Computed values

Formula, Symmetry, Method, Magnetic moment per atom [μB per atom]
orthorhombic antimony(III) oxyfluoride, Pca2₁, r2SCAN+D4, 0.00
orthorhombic NiZrSi, Pnma, r²SCAN, 0.00
tetragonal MgBaSbH, P4/nmm, r²SCAN, 0.00
cubic IrSbTe, P2₁3, r2SCAN+rVV10, 0.00
LiNbTeO5, P21, r²SCAN, 0.00
wurtzite zinc telluride, -, LDA, 0.00
Rb2P2S6, Immm, HSE06+D3, 0.00
rhombohedral Sn₂BaI₆, R3̄m, r2SCAN+rVV10, 0.00